DFT results

According to LDA, the (010) surface plane of AgHgSI (space group #19) (3.8 Å film) (remark: doubtful: it includes the strain energy of another functional's geometry) has a surface energy of 0.18 J/m².